Computed values

With GGA-PBEsol, we obtain for hexagonal WCoGe (P-62m) (-2% biaxial strain in the (10-10) plane) a cell parameter along the c axis of 3.746 Å, a density of 13.47 g/cc, a mean nearest-neighbour (NN) spacing of 2.373 Å, a shortest W–X distance (X in the first shell) of 2.509 Å, a longest center-to-vertex distance in the W coordination polyhedron of 3.188 Å and an out-of-plane strain ε_⊥ for the (10-10) orientation of 2.315 %. With r²SCAN, we obtain for Ba2FeTaO6 (P4/mmm) a D(E) averaged from about 0.2 eV below to about 0.2 eV above E_F of 0.140 states/eV per atom, a spin polarisation in the vicinity of the Fermi level of -58.50 % and a maximum site-projected spin moment of 3.939 μB.